Simulation summary

According to DD-PBE0 on HSE06 geometries, Ir on Al's site in alpha-Al2O3 in R-3c (charge -1, spin 1/2, about C1 symmetry, nucleus: Al with 6 O at 1.82 to 2.03 Å, 2.75 Å from the atom with the most spin) (remark: the isotropic part lacks core polarization) has an isotropic ²⁷Al hyperfine coupling a of -6.10 MHz and an axial ²⁷Al hyperfine coupling b (A∥ = a + 2b) of 0.72 MHz.
According to DD-PBE0 on HSE06 geometries, a defect pair of Hf substituting for Al and Mg substituting for Al in wurtzite AlN (charge -1, spin 1/2, about Cs symmetry, nucleus: Al with 4 N at 1.87 to 1.90 Å, 5.27 Å from the atom with the most spin) (remark: rough, as it's sensitive to the k-mesh; the isotropic part lacks core polarization) has an isotropic ²⁷Al hyperfine coupling a of 20.4 MHz and an axial ²⁷Al hyperfine coupling b (A∥ = a + 2b) of 0.99 MHz.